DFT results

| formula | space group | system | functional | mean nearest-neighbor separation [angstrom] | shortest Al–X distance (X in the first shell) [angstrom] | maximum distance from Al to its first-shell neighbors [angstrom] |
|---|---|---|---|---|---|---|
| Al1 Ga3 Sb4 | P3m1, No. 156 | +2.25% [1-100]/[11-20] shear strain | DFT-r2SCAN | 2.650 | 2.655 | 2.686 |